First-principles data

[DFT-HSE06] tetragonal SnGeSi2O8 (space group P-4, #81): theoretical largest eigenvalue gap in the neighborhood of the Fermi level = 5.746 eV, theoretical electronic gap between occupied and empty levels = 5.746 eV
[DFT-HSE06] triclinic bismuth trisulfide (space group P-1, #2), neutral sulfur-site vacancy (2-fold site), 30-atom simulation cell (remark: doubtful): theoretical largest eigenvalue gap in the neighborhood of the Fermi level = 0.686 eV; vs observed: undoped Bi2S3 (Pnma): band gap = 1.3 eV (direct)
[HSE12] In2Ga3Al2Sb7 (space group Imm2), neutral In-on-Al antisite (site 2 of 2), 28-atom cell: theoretical largest eigenvalue gap in the neighborhood of the Fermi level = 1.042 eV, theoretical electronic gap between occupied and empty levels = 1.042 eV
[TM] rhombohedral dicalcium nitride hydride (space group R-3m, #166), neutral calcium-site vacancy, 28-atom simulation cell: theoretical largest eigenvalue gap in the neighborhood of the Fermi level = 1.426 eV, theoretical electronic gap between occupied and empty levels = 0.474 eV